Simulation summary

With r2SCAN+rVV10, we obtain for NbAg6Cl12 [R-3, no. 148] a silver 4d density of states at the Fermi energy per eV per silver atom of 0.66, a niobium 4d density of states at the Fermi energy per eV per niobium atom of 0.20 and a chlorine 3p density of states at the Fermi energy per eV per chlorine atom of 0.36.